| Formula | System | Theory | Remark | log10 of the equilibrium share of formula units existing as monomer at 100 °C | log10 of the equilibrium share of formula units existing as monomer at 200 °C | log10 of the equilibrium share of formula units existing as monomer at 300 °C | log10 of the equilibrium share of formula units existing as monomer at 400 °C |
|---|---|---|---|---|---|---|---|
| gaseous ZrBr4 | 10 Pa in 100 Pa of N2 | ωB97M(2)//PBE0-D3(BJ) | not checked against measurements | 0.0 | 0.0 | 0.0 | 0.0 |
| gaseous RuOF4 | 10 Pa in 100 Pa of N2 | r2SCAN-D4//PBE0-D3(BJ) | not checked against measurements | 0.0 | 0.0 | 0.0 | 0.0 |